DFT results

## wurtzite AlN [P63mc], Fe on Al's site, charge +1, spin 2, about C3v symmetry, nucleus: Al with 4 N at 1.88 to 1.94 Å, 3.06 Å from the atom with the most spin, mean of 3 alike
HSE06 results
remark: the isotropic part lacks core polarization
principal ²⁷Al hyperfine coupling of smallest magnitude: 1.93 MHz
principal ²⁷Al hyperfine coupling of second-largest magnitude: 2.15 MHz
aluminum-27 A-tensor principal value with the largest magnitude: 4.07 MHz

## SiH$_{3}$(ads) on CoSi$_{2}$(111) (Si-term., 5.4 CH$_{3}$/nm² preadsorbed), 1.12 nm² cell
optB88-vdW//rev-vdW-DF2 results
remark: the same calculation in rev-vdW-DF2 missed its lab check on clean surfaces; the surface itself rearranges
E$_{form}$ using SiH$_{4}$ gas and H$_{2}$ gas as references: -0.72 eV
change in adsorption energy relative to the clean surface (positive = weaker binding): 0.09 eV

## the gas-phase addition Mo((CH3)3CN)2Cl2 + Si2H6 → Mo(SiH3NC(CH3)3)((CH3)3CN)(SiH3)Cl2
ωB97X-D3(BJ) results
d(Si–Si) of the cleaved bond in the product: 4.00 Å
product Mayer bond order (MBO) for the broken Si–Si bond: 0.00
length of the new molybdenum–silicon bond in the reaction product: 2.52 Å
Mo-Si Mayer BO (bond formed, product): 0.92
length of the new silicon–nitrogen bond in the reaction product: 1.76 Å
Si-N Mayer BO (bond formed, product): 0.91

## wurtzite gallium(III) nitride [P6$_{3}$mc, no. 186], substitutional Be on the Ga site complexed with the Be interstitial, charge +1, atom: Be with 3 N at 1.59 to 1.77 Å and 1 Be at 1.90 Å, part of the defect
r²SCAN ΔSCF results
remark: such values missed their lab check, which had only other elements
Be 1s BE shift referenced to the beryllium-on-gallium defect with charge -1: 1.52 eV

## 3C-silicon carbide [F$\bar{4}$3m, no. 216], substitutional W on the Si site, 3C polytype, charge 0, spin 1, about Td symmetry, nucleus: Si with 4 C at 1.88 to 1.89 Å, 5.35 Å from the atom with the most spin, mean of 12 alike
r²SCAN on HSE06 geometries results
remark: the isotropic part lacks core polarization
isotropic ²⁹Si hyperfine parameter A$_{iso}$: -1.34 MHz
²⁹Si anisotropic hyperfine parameter b (with A∥ = a + 2b): -0.08 MHz

## α-aluminum oxide [R$\bar{3}$c, no. 167], substitutional C on the O site complexed with substitutional Si on the Al site, charge -3
r2SCAN results
average partial charge from Bader analysis of 2 oxygen atoms 3.0 Å away from the defect center: -1.67 e
Bader charge on a single Al atom at 3.0 Å from the defect centre: 2.43 e
Bader charge on a single Al atom at 3.2 Å from the defect centre: 2.51 e
Bader charge on a single O atom at 3.6 Å from the defect centre: -1.68 e

## zinc-blende indium(III) phosphide [F$\bar{4}$3m, no. 216], N interstitial
r²SCAN+rVV10 results
d$_{min}$(N–P), q = +2: 1.63 Å

## amorphous ternary oxide containing gallium and zinc in a mole ratio of 2 to 1, O atom (neighbours Ga at 1.84 Å (which has 4 O), Ga at 1.89 Å (3 O), Zn at 2.05 Å (4 O); 2.44 Å from the defect) at an O vacancy (charge 0; the missing O was bonded to 2 Ga and 1 Zn; nearest metals Ga at 1.4 Å, Ga at 1.7 Å, Zn at 2.1 Å, Ga at 3.5 Å and Ga at 3.8 Å), 1 eV broadening, energy scale calibrated to ZnO's measured peak
r²SCAN with a full core hole results
remark: not checked against measurements; a learned potential made the glass
cross section at the 1st of 3 maxima in the O K-edge NEXAFS spectrum: 1.20 Mb
cross section at the 2nd of 3 maxima in the O K-edge NEXAFS: 0.83 Mb
O K-edge NEXAFS cross section at the 3rd of 3 maxima: 0.53 Mb